DFT results

NiPtRhW [#119]
functional: PBEsol
bulk modulus K: 307 GPa

InAgS2 [#31], (100)-oriented surface, d_slab = 8.2 Å
functional: PBEsol
E_vac − E_CBM: 4.6 eV

HgZnPd12Fe2 [#139]
functional: r2SCAN
density: 11.50 g/cm^3
nearest-neighbor distance averaged over all atoms: 2.714 Å
cell length a: 5.555 Å
c lattice constant: 15.49 Å
average distance from Zn to its 12 nearest neighbors: 2.788 Å
average distance from Hg to its 12 nearest neighbors: 2.814 Å

scheelite-type VLuO4 [#88]
functional: LAK
hole effective mass (harmonic mean over directions): 2.197 m_0